- gas-phase reaction GeH3(OiPr) → GeH4 + Me2CO: r2SCAN-D4//PBE0-D3(BJ) (remark: not checked against measurements) ΔH_rxn at 298 K 61.6 kJ/mol
- the gas-phase reaction SiMe3(NHSiMe3) + NH3 → SiMe2(NH2)(NHSiMe3) + CH4: ωB97M-V//PBE0-D3(BJ) ΔH_rxn at 298 K -66.4 kJ/mol, Gibbs energy change on reaction at 298 K and 1 bar -64 kJ/mol, Gibbs energy change on reaction at 500 K and 1 bar -63 kJ/mol, Gibbs energy change on reaction at 700 K and 1 bar -61 kJ/mol
- gas-phase reaction Al(CH3CH(CH2)CH3)2Cl → AlCl + CH3CH(CH3)CH2CH2CH(CH3)CH3: ωB97M(2)//PBE0-D3(BJ) (remark: not checked against measurements) ΔrH(298 K) 85.3 kJ/mol
- the gas-phase ligand exchange CuCl + SiH2Cl2 → CuH + SiHCl3: PBE0-D3(BJ)//ωB97X-D3(BJ) (remark: not checked against measurements) ΔrH(298 K) 23.6 kJ/mol
- gas-phase reaction Al(C2H5)2(CH3) → AlH(C2H5)(CH3) + C2H4: PBE0-D3(BJ) (remark: the same calculation in ωB97M-V missed its lab check) ΔrH(298 K) 133.9 kJ/mol, reaction entropy at 298 K and 1 bar 156 J/(mol K)
- the gas-phase silylation Nb(CH3O)5 + Si2H6 → Nb(CH3O)4(SiH3) + SiH3OCH3: ωB97M-V//ωB97X-D3(BJ) (remark: not checked against measurements) ΔrH(298 K) 21.1 kJ/mol, ΔrG(100 °C, 1 bar) 13.2 kJ/mol, ΔrG(200 °C, 1 bar) 11.6 kJ/mol, ΔrG(300 °C, 1 bar) 10.1 kJ/mol, ΔrG(400 °C, 1 bar) 8.6 kJ/mol
- the gas-phase reaction OCHNCO → NCHO + CO: ωB97M-V//PBE0-D3(BJ) (remark: not checked against measurements) ΔrH(298 K) 349.8 kJ/mol
- gas-phase reaction Cu(hfac)2 + H2O → Cu(OH)(hfac) + Hhfac, hfac: hexafluoroacetylacetonato: r2SCAN-D4//PBE0-D3(BJ) (remark: not checked against measurements) ΔH_rxn at 298 K 119.1 kJ/mol
- exchange reaction TiI4(g) + Al(N(CH3)2)3(g) → Ti(N(CH3)2)I3(g) + Al(N(CH3)2)2I(g): PBE0-D3(BJ)//ωB97X-D3(BJ) (remark: not checked against measurements) ΔrH(298 K) -51.8 kJ/mol
- gas-phase oxidative addition IrCp + SiH4 → IrH(SiH3)Cp: CCSD(T)//ωB97X-D3(BJ) (remark: the same calculation in ωB97M-V missed its lab check on transition metals' reaction enthalpies; strong spin-orbit coupling is left out) ΔrH(298 K) -310.6 kJ/mol
- gas-phase reaction SiH3Cl → SiH2Cl + H: ωB97M(2)//PBE0-D3(BJ) (remark: not checked against measurements) ΔrH(298 K) 386.3 kJ/mol
- the gas-phase reaction BiH2(nPr) → BiH3 + propene: r2SCAN-D4//PBE0-D3(BJ) (remark: not checked against measurements) ΔH_rxn at 298 K 91.0 kJ/mol
- gas-phase reaction AlH2(CH2CHCH2) → AlH(CH2CHCH2) + H: RPBE//PBE0-D3(BJ) (remark: not checked against measurements) ΔrH(298 K) 309.3 kJ/mol
- gas-phase reaction RuCp2 → Ru(cyclo[CCHCHCHCH])Cp + H: optB88-vdW//PBE0-D3(BJ) (remark: not checked against measurements) ΔrH(298 K) 461.6 kJ/mol
- gas-phase reaction Ge(NEt2)4 + NH3 → Ge(NH2)(NEt2)3 + HNEt2: ωB97M-V//PBE0-D3(BJ) (remark: not checked against measurements) ΔH_rxn at 298 K 1.4 kJ/mol, Gibbs energy change on reaction at 298 K and 1 bar -13 kJ/mol, Gibbs energy change on reaction at 500 K and 1 bar -24 kJ/mol, Gibbs energy change on reaction at 700 K and 1 bar -35 kJ/mol
- gas-phase reaction cyclo[C(CH2CH3)(SiH3)CHCHCHCH] → cyclo[C(SiH3)CHCHCHCH] + C2H5: optB88-vdW//PBE0-D3(BJ) ΔrH(298 K) 281.8 kJ/mol
- gas-phase reaction TiCp(OMe)3 + SiH4 → TiCpH(OMe)2 + SiH3(OMe): PBE0-D3(BJ) (remark: not checked against measurements) ΔH_rxn at 298 K 43.2 kJ/mol, reaction entropy at 298 K and 1 bar 20 J/(mol K)
- the gas-phase reaction HfCl3(OMe) → HfHCl3 + HCHO: r2SCAN-D4//PBE0-D3(BJ) (remark: not checked against measurements) ΔH_rxn at 298 K 298.0 kJ/mol
- the gas-phase protolysis Co(CH2CHCH2)(CO)3 + HCl → CoCl(CO)3 + CH3CHCH2: r2SCAN-D4//ωB97X-D3(BJ) (remark: the same calculation in ωB97M-V missed its lab check on transition metals' reaction enthalpies) ΔrH(298 K) -5.6 kJ/mol
- the gas-phase reaction SiH3(NCO) → SiH2 + HNCO: PBE0-D3(BJ) (remark: not checked against measurements) ΔH_rxn at 298 K 316.4 kJ/mol, reaction entropy at 298 K and 1 bar 142 J/(mol K)
- gas-phase reaction SnCl2 + HCOOH → Sn(HCOO)Cl + HCl: CCSD(T)//ωB97X-D3(BJ) ΔrH(298 K) -6.6 kJ/mol
- the gas-phase oxidative addition Ru(dmbd)(CO)2 + H2O → RuH(dmbd)(OH)(CO)2, dmbd: 2,3-dimethylbutadiene: ωB97M-V//ωB97X-D3(BJ) (remark: this method missed its lab check on transition metals' reaction enthalpies; a species has a lower, rearranged form) ΔrH(298 K) 4.3 kJ/mol, ΔrG(100 °C, 1 bar) 62.9 kJ/mol, ΔrG(200 °C, 1 bar) 78.1 kJ/mol, ΔrG(300 °C, 1 bar) 93.1 kJ/mol, ΔrG(400 °C, 1 bar) 107.8 kJ/mol
- the gas-phase addition MoO2(acac)2 + NH3 → MoO(acac)2(NH2)(OH), acac: acetylacetonate: PBE0-D3(BJ)//ωB97X-D3(BJ) (remark: not checked against measurements) ΔrH(298 K) 59.6 kJ/mol
- bimolecular gas-phase exchange AlF3 + SiH2I2 → AlF2I + SiH2FI: PBE0-D3(BJ)//ωB97X-D3(BJ) (remark: not checked against measurements) ΔrH(298 K) -15.1 kJ/mol
- gas-phase reaction MeCpH → cyclo[C(CH2)CHCHCHCH] + H2, MeCpH: 1-methylcyclopentadiene: rev-vdW-DF2//PBE0-D3(BJ) (remark: not checked against measurements) ΔrH(298 K) 106.5 kJ/mol
- SnCl4 + CH3 → SnCl3 + CH3Cl (abstraction, gas phase): PW6B95-D3(BJ)//ωB97X-D3(BJ) ΔrH(298 K) -17.5 kJ/mol
- gas-phase reaction Ru(CH2CHCHCH2)(PhEt) → Ru(PhEt) + CH2CHCHCH2, PhEt: ethylbenzene: ωB97M(2)//PBE0-D3(BJ) (remark: not checked against measurements; far from the other functionals) ΔrH(298 K) 400.3 kJ/mol
- gas-phase reaction GaH2(OEt) → GaH3 + MeCHO: ωB97M(2)//PBE0-D3(BJ) (remark: not checked against measurements) ΔH_rxn at 298 K 128.8 kJ/mol
- the gas-phase protolysis MoH2Cp2 + N2H4 → MoH2(NH2NH)Cp + CpH: ωB97M-V//ωB97X-D3(BJ) (remark: this method missed its lab check on transition metals' reaction enthalpies) ΔrH(298 K) 141.6 kJ/mol, ΔrG(100 °C, 1 bar) 130.6 kJ/mol, ΔrG(200 °C, 1 bar) 127.3 kJ/mol, ΔrG(300 °C, 1 bar) 124.0 kJ/mol, ΔrG(400 °C, 1 bar) 120.6 kJ/mol
- gas-phase reaction BH2OH → BHOH + H: PBE0-D3(BJ) (remark: not checked against measurements) ΔrH(298 K) 416.9 kJ/mol, reaction entropy at 298 K and 1 bar 116 J/(mol K)
- gas-phase reaction SiH2Cl2 → SiCl2 + H2: r2SCAN+rVV10//PBE0-D3(BJ) (remark: not checked against measurements) ΔrH(298 K) 156.6 kJ/mol
- gas-phase reaction F2 → 2 F: optB88-vdW//PBE0-D3(BJ) (remark: not checked against measurements) ΔrH(298 K) 206.1 kJ/mol